Calculated properties

compound & functional & remark & minimum adatom–Rh distance in the ground-state adsorption geometry [Å] & elevation above the unadsorbed surface's outermost atom at the energetically lowest site [Å] & Bader partial charge at the energetically preferred site [e] & absolute Hirshfeld spin moment of the adatom at its most stable site [μB] \\
\hline
a single Ir adatom on Rh(100) & r2SCAN+rVV10 & the program warned about an electronic state; functionals disagree on its spin & 2.49 & 1.62 & -0.15 & 1.17 \\